Computed values

Calculations on the ligand transfer F* + SiCl4 → Cl* + SiFCl3, which hands Cl to a top Hf atom (originally bonded to 6 F) on (100) HfF4 (surface unit cell of 1.52 nm²) with r2SCAN+rVV10 yield a Cl-Hf distance at the transition state (a bond that the reaction forms) of 2.55 Å, a Si-F distance at the transition state (a bond that the reaction forms) of 1.94 Å, a Si-Cl distance at the transition state (a bond that the reaction breaks) of 2.32 Å, a F-Hf distance at the transition state (a bond that the reaction breaks) of 2.07 Å and a lower bound on the transition state's imaginary frequency of 84 cm-1.